First-principles data

Q: What does PET-MAD-S 1.6 (machine-learned potential) give for TiAl in P4/nmm (+2% uniaxial strain along [110]) (remark: doubtful: it relaxed to a cell whose proportions differ from the given one's by over 8%)?
A: The energy relative to the unstrained structure is 1.783 meV per atom and the σ_uniaxial (tensile > 0) is 1.475 GPa.

Q: What does GFN1-xTB (tight binding) give for InN (-1% (10-10) biaxial strain)?
A: The energy relative to the unstrained structure is 1.391 meV per atom and the mean in-plane stress (negative in compression) is -1.298 GPa.